With SevenNet-l3i5 (machine-learned potential), we obtain for the (10-10) surface of Ca3PdIn3Sn2 (space group P-62m) (13.1 Å film) a surface energy γ of 0.5 J m-2.
With r2SCAN, we obtain for orthorhombic B4SrTi (space group Cmmm, no. 65) a unit-cell edge length a of 3.129 Å, a b-axis lattice constant of 5.425 Å, a lattice constant c of 7.724 Å, a ρ_calc of 4.526 g/cm³, an avg. NN distance rNN of 2.090 Å and a mean nearest-neighbour (NN) distance of titanium for a coordination number of 12 of 2.388 Å.
With PBEsol, we obtain for the (110) face of cubic IrTaZn2 (space group F-43m, no. 216) (10.9 Å film) a surface energy γ of 2.1 J m-2.
Calculations on Pb replacing Si in hexagonal Al2CaSi2 (space group P6_3/mmc, no. 194) (1 in 12) with r2SCAN yield a substitutional energy of 0.8 eV.